First-principles data

reaction RuO(MeCp)* → Ru(MeCp)* + O* on Ru(0001) / r2SCAN+rVV10//rev-vdW-DF2 (remark: the same calculation in rev-vdW-DF2 missed its lab check) / energy barrier for the surface reaction from the adsorbed initial state 0.18 eV
scission of surface-bound CC(O)O into surface-bound CO2 and a carbon adatom on Ir(211) / rev-vdW-DF2 (remark: this method missed its lab check) / energy barrier for the surface reaction from the adsorbed initial state 1.07 eV
reaction RhCp(CO)2* → Rh(CO)2* + (Cp)* on Rh(111) precovered with 3.8 NH per nm², periodic surface cell of 1.57 square nanometres / r2SCAN+rVV10//rev-vdW-DF2 (remark: the same calculation in rev-vdW-DF2 missed its lab check on clean surfaces' barriers; DFT didn't follow the whole path; the slab's lower magnetic state isn't used) / energy barrier for the surface reaction from the adsorbed initial state 0.41 eV / Ea,app (from the gas-phase reactant) -2.94 eV
surface reaction cyclo[C(CH2CH3)CH2CH2CHCHCH](ads) → cyclo[C(CH2CH3)CH2CHCHCHCH](ads) + H(ads) on Mo(110) / RPBE//rev-vdW-DF2 / energy barrier for the surface reaction from the adsorbed initial state 0.20 eV / Ea,app (from the gas-phase reactant) -0.44 eV